α-cristobalite SiO2(101) with a single-silanol density of 4.9 nm⁻², band of the twist of CH2 bonded to C and O (the lower in wavenumber of 2 such; one mode per cell) at the reacting site after the step O-HfCl3* + glycol → O-HfCl2(OCH2CH2OH)* + HCl (earlier: HfCl4 binds at O-H and loses Cl as HCl), 1.6 nm² surface cell
functional: r²SCAN+rVV10
remark: not checked against measurements; the product may have lower forms
IR intensity per cell with the field normal to the surface: 0.2 km/mol